First-principles data

compound  symmetry  functional  volume per atom [Å3/atom]
CsSrF3  Pm-3m  DFT (PBEsol)  21.3